First-principles data

Q: What does PBE0-D3(BJ) give for the gas-phase reaction SiHMe(OEt)2 + NH3 → SiMe(NH2)(OEt)2 + H2?
A: The absolute value of the TS imaginary frequency is 1297 cm^-1, the d(N-H) of the breaking bond in the transition state is 1.197 Å, the d(Si-H) of the breaking bond in the transition state is 1.932 Å, the rTS(H-H, forming) is 1.151 Å and the interatomic distance between silicon and nitrogen in the transition state, for the bond that forms is 1.862 Å.